Calculated properties

Co4ZnGa3 (P4/mmm) was studied in PET-OMat-S (machine-learned potential), where its elastic constant C44 equals 109.2 GPa, its Poisson's ratio (Hill average) equals 0.301, its longitudinal speed of sound in a polycrystal equals 5.557 km/s, its transverse speed of sound in a polycrystal equals 2.966 km/s and its elastic Debye temperature equals 431.7 K.
CuIn2SbSe2 (I-4m2) was studied in MACE-MPA-0 (machine-learned potential), where its elastic constant C44 equals 25.70 GPa, its Poisson's ratio (Hill average) equals 0.330, its longitudinal speed of sound in a polycrystal equals 3.562 km/s, its transverse speed of sound in a polycrystal equals 1.793 km/s and its elastic Debye temperature equals 195.1 K.
Ca4TaNbO9 (P3c1) was studied in MACE-MPA-0 (machine-learned potential), where its elastic constant C44 equals 40.27 GPa, its Poisson's ratio (Hill average) equals 0.309, its longitudinal speed of sound in a polycrystal equals 6.139 km/s, its transverse speed of sound in a polycrystal equals 3.225 km/s and its elastic Debye temperature equals 446.1 K.
Within MACE-MPA-0 (machine-learned potential), LiCuSO4 (I-4) is found to have an elastic constant C44 of 17.25 GPa, a Poisson's ratio (Hill average) of 0.390, a longitudinal speed of sound in a polycrystal of 4.419 km/s, a transverse speed of sound in a polycrystal of 1.879 km/s and an elastic Debye temperature of 270.3 K.